At the DFT (LDA) level, Pd3Sn (P-6m2) shows a volumetric mass density of 11.28 g/cm^3, a mean distance to the closest neighbouring atom of 2.681 angstrom, a unit-cell parameter a of 2.996 angstrom, a cell parameter along the c axis of 8.290 angstrom and a ⟨dNN⟩ (Pd site, 12-fold coordination) of 2.854 angstrom.